an intermediate of the gas-phase ligand exchange RhCl(CO)2 + SiF4 → RhF(CO)2 + SiClF3, singlet, with both the old and the new bonds by ωB97X-D3(BJ) → separation of the silicon and chlorine atoms between which the reaction forms a bond 2.23 Å, Mayer bond order for the silicon–chlorine bond established in the course of the reaction 0.76